We ran DFT (PBEsol) on Nb4AsP3 (C2, monoclinic) ((001)-plane biaxial strain: +2.4%, cell clamped out of plane) and found that its calculated band gap Eg is 0.00 eV.
We ran LDA+SOC on Cs2TiF6 (P-3m1, trigonal) ((0001)-plane biaxial strain: +1.5%, cell clamped out of plane) and found that its calculated band gap Eg is 5.00 eV.
When ScGaN2 (P3m1, trigonal) is calculated with GW (G0W0@PBE), the calculated band gap Eg is 2.88 eV.
Experiment gives Al0.5In0.5N (alloy, wurtzite, P63mc) an optical gap of 2.56 eV (film, sputtered on sapphire, degenerate n-type 10^20-10^21 cm-3, Burstein-Moss shifted). When InAlN2 (P3m1) (-4.5% uniaxial strain along [0001], other dimensions held) is calculated with PBE0@PBE, the calculated band gap Eg is 3.08 eV.
When Ga4Al4P7As (P3m1) (+1% uniaxial strain along [0001], other dimensions held) is calculated with PBE+D3(BJ), the calculated band gap Eg is 1.13 eV.
We ran DFT (LDA) on Na4B2O5 (C2/c, monoclinic) (biaxially strained by +2% in the (100) plane) and found that its calculated band gap Eg is 3.27 eV.
When CaSnZr2O6 (P4/mmm, tetragonal) (fixed PbSnZr2O6 cell) is calculated with HSE06@PBE, the calculated band gap Eg is 3.95 eV.
We ran DFT (PBEsol) on AgIn (P-6m2, hexagonal) ((11-20)-plane biaxial strain: +2%, cell clamped out of plane) and found that its calculated band gap Eg is 0.00 eV.